First-principles data

1. Zn5SSe3Te (Imm2), -1.6% biaxial strain in the (001) plane: PBE lowest optical phonon frequency at Γ (imaginary shown as negative) 45.20 1/cm
2. ordered GaTe$_{0.5}$Se$_{0.5}$, isolated sheet, under an in-plane biaxial strain of +0.5%: PET-OMat-S (machine-learned potential) lowest optical phonon frequency at Γ (imaginary shown as negative) 46.83 1/cm
3. Cs4PCl (P-6m2): PET-MAD-S 1.6 (machine-learned potential) lowest optical phonon frequency at Γ (imaginary shown as negative) 30.18 1/cm
4. KNbO3 (Pm-3m), -1.5% biaxial strain in the (110) plane: SevenNet-0+D3(BJ) (machine-learned potential) lowest optical phonon frequency at Γ (imaginary shown as negative) -185.7 1/cm
5. NbWS$_4$ (P-6m2), (0001) in-plane biaxial strain of +1%, no out-of-plane cell relaxation: GFN1-xTB (tight binding) lowest optical phonon frequency at Γ (imaginary shown as negative) 13.88 1/cm
6. GeSi$_5$ (I-4m2), 2 GPa: Tersoff (force field) lowest optical phonon frequency at Γ (imaginary shown as negative) 166.9 1/cm
7. Hg2SSe (P-4m2), on the lattice of Cd2SSe: PBEsol lowest optical phonon frequency at Γ (imaginary shown as negative) 12.50 1/cm
8. ordered W$_{0.25}$Mo$_{0.75}$Se$_2$ (P-6m2), shear strain of +1.5% between the [0001] and [11-20] directions: r²SCAN+D3(BJ) lowest optical phonon frequency at Γ (imaginary shown as negative) 15.67 1/cm, relative permittivity ε$_r$ (electronic contribution, averaged over directions) 12.70, long-wavelength index of refraction (isotropic average) 3.563
9. CuAu-ordered Ga$_{0.5}$Al$_{0.5}$N, -1% (001) biaxial strain: PBE lowest optical phonon frequency at Γ (imaginary shown as negative) 247.0 1/cm
10. LiPd$_2$Cu (Fm-3m), constrained to the LiPd$_2$Ge lattice: PET-OMAD-S (machine-learned potential) lowest optical phonon frequency at Γ (imaginary shown as negative) 130.8 1/cm
11. AgSn$_2$ (Fm-3m), constrained to the IrSn$_2$ lattice: PBEsol lowest optical phonon frequency at Γ (imaginary shown as negative) 140.1 1/cm
12. ordered Hf$_{0.5}$Ti$_{0.5}$N (P4/mmm), 4 GPa: PBEsol lowest optical phonon frequency at Γ (imaginary shown as negative) 210.7 1/cm
13. CdSnS$_2$ (P4mm): rev-vdW-DF2 lowest optical phonon frequency at Γ (imaginary shown as negative) -70.52 1/cm
14. ordered In$_{0.625}$Ga$_{0.375}$S (P3m1): MACE-MPA-0+D3(BJ) (machine-learned potential) lowest optical phonon frequency at Γ (imaginary shown as negative) 13.53 1/cm
15. lanthanum cobalt manganite (Fm-3m): PET-OMat-S (machine-learned potential) lowest optical phonon frequency at Γ (imaginary shown as negative) -197.3 1/cm
16. TiSiO4 (Cmmm), -0.8% biaxial strain in the (010) plane: PBE lowest optical phonon frequency at Γ (imaginary shown as negative) 105.3 1/cm